When rhombohedral Tc3HfCu3CaO12 [R-3] is calculated with r2SCAN+U, the net spin moment is 0.30 Bohr magnetons per atom.
We ran r²SCAN on rhombohedral SrTl2As2O7 [R-3m] and found that its net spin moment is 0.00 Bohr magnetons per atom.
When Co2GeTe5 [Pbam] is calculated with r2SCAN+rVV10, the net spin moment is 0.00 Bohr magnetons per atom.
We ran r²SCAN on cubic VCuRb2O4 [F-43m] and found that its net spin moment is 0.00 Bohr magnetons per atom.
When hexagonal CoCrP [P-62m] is calculated with r²SCAN, the net spin moment is 0.00 Bohr magnetons per atom.
We ran r2SCAN+rVV10 on Cr2Se2IBr [Imm2] (remark: the magnetic order is undecided) and found that its net spin moment is 1.00 Bohr magnetons per atom.
We ran r2SCAN+rVV10 on monoclinic AgInO5As [P21/c] and found that its net spin moment is 0.00 Bohr magnetons per atom.
When Mn2Al2O7 [P-1] is calculated with r²SCAN, the net spin moment is 0.00 Bohr magnetons per atom.
We ran r²SCAN on tetragonal Ba2OTe [P4/nmm] and found that its net spin moment is 0.00 Bohr magnetons per atom.
When monoclinic TiPd2O6 [P2/m] is calculated with r2SCANh, the net spin moment is 0.00 Bohr magnetons per atom.
We ran HSE on Cu3Co4O7 [R3m] and found that its net spin moment is 0.00 Bohr magnetons per atom.
We ran r2SCAN+U+rVV10 on triclinic FeBi2O5 [P-1] and found that its net spin moment is 0.00 Bohr magnetons per atom.
When triclinic SnCrSeO4 [P-1] is calculated with r2SCAN+U+rVV10, the net spin moment is 0.00 Bohr magnetons per atom.
We ran r²SCAN on CaCo3Cu5 [P3m1] (remark: the magnetic order is undecided) and found that its net spin moment is 0.60 Bohr magnetons per atom.
When tetragonal CoMn2B2 [P4/mbm] is calculated with r²SCAN, the net spin moment is 1.39 Bohr magnetons per atom.
When triclinic Fe3MnF10 [P1] is calculated with r2SCAN+U, the net spin moment is 0.00 Bohr magnetons per atom.
When RuSbTe4 [P1] is calculated with r2SCAN+rVV10, the net spin moment is 0.00 Bohr magnetons per atom.
We ran r²SCAN on tetragonal Ti2CaTe5 [P4/mmm] (remark: the magnetic order is undecided) and found that its net spin moment is 0.28 Bohr magnetons per atom.
When monoclinic AuIrHf2Ge2 [P21/m] is calculated with r²SCAN, the net spin moment is 0.00 Bohr magnetons per atom.
When MnFe3In4O12 [Pmmn] is calculated with r2SCAN+U+rVV10, the net spin moment is 0.00 Bohr magnetons per atom.
When cubic Mo2HfO5 [Pm-3n] is calculated with r²SCAN (remark: the magnetic order is undecided), the net spin moment is 0.14 Bohr magnetons per atom.
We ran r²SCAN on triclinic TaTiS6 [P-1] and found that its net spin moment is 0.00 Bohr magnetons per atom.
When tetragonal AlMn4Ti3 [P4/mmm] is calculated with r²SCAN, the net spin moment is 0.78 Bohr magnetons per atom.
When orthorhombic Sn2PdNb2 [Imma] is calculated with r²SCAN, the net spin moment is 0.00 Bohr magnetons per atom.